Calculations on MnNi7 in #225 with r2SCAN+DMFT at 600 K with a fixed double counting, paramagnetic, with an assumed rate for phonons (remark: sensitive to the assumed scattering) yield a DMFT Seebeck coefficient at 600 K of -16.9 uV/K.
Calculations on ScFeC2 in #129 with r2SCAN+DMFT at 600 K with a fixed double counting, paramagnetic, with an assumed rate for phonons (remark: with mostly assumed scattering) yield a DMFT Seebeck coefficient at 600 K of 20.2 uV/K.
Calculations on Lu3Co11B4 in #191 with r2SCAN+DMFT at 600 K with a fixed double counting, paramagnetic, with an assumed rate for phonons yield a DMFT Seebeck coefficient at 600 K of -24.4 uV/K.
Calculations on FeAlSi in #107 with r2SCAN+DMFT at 600 K with a fixed double counting, paramagnetic, with an assumed rate for phonons yield a DMFT Seebeck coefficient at 600 K of -64.4 uV/K.